{"compound": "monoclinic barium lanthanum aluminum telluride (BaLaAlTe₄)", "space_group": "P2₁/m", "method": "r²SCAN+rVV10", "quadrupole coupling size (La) [MHz]": 42.7, "highest NQR line (La) [MHz]": 8.33, "field gradient Vzz (Al) [×10²¹ V/m²]": -0.34, "field gradient's asymmetry (Al)": 0.79, "quadrupole coupling size (Al) [MHz]": 1.22, "highest NQR line (Al) [MHz]": 0.334}
{"compound": "rhombohedral magnesium aluminum selenide (MgAl₂Se₄)", "space_group": "R-3m", "method": "r²SCAN+rVV10", "quadrupole coupling size (Al) [MHz]": 8.31, "highest NQR line (Al) [MHz]": 2.49}
{"compound": "rhombohedral ZrScSeS", "space_group": "R3m", "method": "r²SCAN", "quadrupole coupling size (S) [MHz]": 1.45, "highest NQR line (S) [MHz]": 0.727}
{"compound": "orthorhombic Fe-Co-Ni compound Fe₁₄CoNi", "space_group": "Cmmm", "method": "r²SCAN", "quadrupole coupling size (Ni) [MHz]": 6.17, "highest NQR line (Ni) [MHz]": 3.15}